formula; space group; method; remark; formation enthalpy [eV/atom]
trigonal ordered In1.75Al0.25NP; P3m1; DFT-r2SCAN; -; -0.1
SrIn2; I41/amd; PET-MAD-S 1.6 (machine-learned potential); -; -0.6
monoclinic rubidium thallium gallium selenide Rb2TlGaSe6; Cm; DFT-r2SCAN; -; -0.6
orthorhombic MoIr2 intermetallic; Cmcm; DFT-PBEsol; -; -0.3
monoclinic yttrium scandium zirconium phosphide Y2ScZrP4; P2/m; rev-vdW-DF2; doubtful: it includes the strain energy of another functional's geometry; -1.6
tetragonal Zr4RuPd intermetallic; P4/mmm; SevenNet-0 (machine-learned potential); -; -0.4
MgSc2Se4 spinel; -; DFT-r2SCAN; -; -1.8
TiNb2; Cmmm; PET-MAD-S 1.6 (machine-learned potential); -; 0.0